First-principles data

1. Sc2In2S (space group R-3m): optPBE-vdW average DOS within approximately ±0.4 eV of the Fermi level 0.639 states/eV per atom